Simulation summary

| formula | case | theory | remark | result |
|---|---|---|---|---|
| amorphous In-Ga-Zn oxide (In:Ga:Zn = 1:2:1) | Ga atom (neighbours O at 1.86, 1.87, 1.87 and 1.88 Å; nearest metal Ga at 2.88 Å; 2.31 Å from the defect) at an O vacancy (charge +2; the missing O was bonded to 2 Ga and 1 Zn; nearest metals Zn at 2.2 Å, Ga at 2.3 Å, Ga at 2.3 Å, Ga at 3.0 Å and Ga at 3.2 Å) | HSE06 on r²SCAN geometries | such values missed their lab check; a learned potential made the glass | ⁷¹Ga QCC (C_Q) 10.1 MHz; EFG asymmetry parameter η 0.33 |
| Co atom at the [1-210]-axis symmetric tilt grain boundary on the (10-11) plane of hcp Ru | substitutional at the most compressed Ru site, one solute per 0.66 nm² | r2SCAN | this method missed its lab check | segregation energy relative to a substitutional site in bulk Ru (negative = favorable segregation) -0.43 eV |
| electron-attachment-induced SH loss from gas-phase Y(SH)2 giving Y(SH)⁻ | - | CCSD(T)//ωB97X-D3(BJ) | not checked against measurements | thermochemical threshold E_th(0 K) 2.93 eV |
| polar Pca2₁ phase of ZrO2 with 6.25 cat.% Y and 6.25 cat.% Nb | zero stress, single Zr28Y2Nb2O64 SQS, homogeneous polarization switching via the tetragonal phase | PBEsol | not checked against measurements; probably an upper bound | polarisation switching barrier 31.1 meV per formula unit |